compound	space group	system	theory	result
orthorhombic PtNiGeSi	Pmn21, no. 31	(100) surface plane, film thickness 5.3 Å	GGA-PBEsol	surface energy 1.62 J/m2
cubic Fe14CoPd	Pm-3m, no. 221	-	GGA-PBE	net magnetic moment 2.34 μB/atom